| crystal | symmetry | case | theory | remark | result |
|---|---|---|---|---|---|
| a-HfO<sub>2</sub> (6.7 OH/nm²) | - | (cyclopentadienyl)tris(dimethylamido)hafnium adsorbed on a full inhibitor layer of butanoic acid (bound by nPrCOOH + OH* → C4H7O2* + H2O; 5.0 per nm²), 1.19 nm² slab cell, gas phase at 10 Pa | transition-state theory on ωB97M-V//r2SCAN+rVV10 | not checked against measurements; one patch of a glass that a learned potential made; with estimated vibrations | log10(θ) at adsorption-desorption equilibrium for the intact molecule, 250 °C, reactions ignored -6.8 |
| diamond cubic Si | Fd-3m | C on a lattice site next to N in an interstitial position, ground-state configuration in each charge state | r2SCAN | - | E(0/+1) - E<sub>VBM</sub> 0.15 eV; shift per unit pressure of the (+1/0) defect level measured from the valence band edge, E<sub>T</sub> − E<sub>V</sub> -13 meV/GPa; pressure coefficient of E<sub>C</sub> − ε(+1/0) -4 meV/GPa |
| amorphous multicomponent oxide with In, Ga and Zn cations in a mole ratio of 2:2:1 | - | In atom (bonded to 6 O; 3.43 Å from the defect) at interstitial H (charge +1; as a hydroxyl; nearest metals In at 2.6 Å, Ga at 2.6 Å, In at 2.7 Å, Ga at 2.7 Å and Ga at 3.0 Å) | r2SCAN | not checked against measurements; a learned potential made the glass; without the cell's charged background, about 0.2 eV higher per unit of positive charge; with the core hole its sign may differ | initial-state contribution to the In 1s binding energy shift from the average over In atoms in the defect-free film 0.29 eV; initial-state ΔBE(In 1s) vs. the same atom without the defect 0.19 eV |
| Re(0001) with 3.8 Cl/nm² on the terrace | - | etch step *ReO3 + *Cl → ReO3Cl(g) (the Re is an adatom, and takes Cl from the terrace), surface unit cell of 1.05 nm² | rev-vdW-DF2//r2SCAN+rVV10 | not checked against measurements; a higher saddle may lie on the way; other bonds change too | kinetic barrier 1.54 eV; barrier for the reverse step, starting from the adsorbed products 1.29 eV; E<sub>a</sub>,overall (largest rise from any state to a later one, incl. desorption) 3.79 eV |